Pt(111) without adsorbates, one impact of a neutral 4 eV Xe atom, polar angle of incidence 45°, impact parameters of 1.08 Å and 1.87 Å with respect to two first-layer Pt atoms, surface temperature 0 K by r2SCAN molecular dynamics (remark: one trajectory, not a mean) => max. Xe depth relative to the highest host atom (positive below, negative above) -1.97 Å, shortest distance reached between the projectile and any platinum atom 2.41 Å, largest kinetic energy acquired by a recoiling Pt atom of the target 0.34 eV